Computed values

Calculations on an O vacancy near the interface of orthorhombic Hf0.5Zr0.5O2(100) on amorphous SiO2 (3.0 Å into the orthorhombic Hf0.5Zr0.5O2 from interface 1, at a site bonded to 2 Hf + 2 Zr) with HISS (remark: one site in one model; a nearby site is lower; a lower state of another sort isn't counted; the same calculation in HSE06 missed its lab check) yield a Fermi energy, from the orthorhombic Hf$_{0.5}$Zr$_{0.5}$O$_{2}$ VBM, at which charge states +2 and +1 are equally stable of 4.75 eV.